DFT results

| crystal | symmetry | case | method | theoretical band gap [eV] | expt. |
|---|---|---|---|---|---|
| sodium bismuth titanate | R3 | using the NaBiHf2O6 cell parameters | DFT-LDA | 2.69 | unstrained Na0.5Bi0.5TiO3 (alloy, R3c): optical gap = 3.03 eV (ceramic, direct-gap Tauc extrapolation, UV-visible Tauc plot) |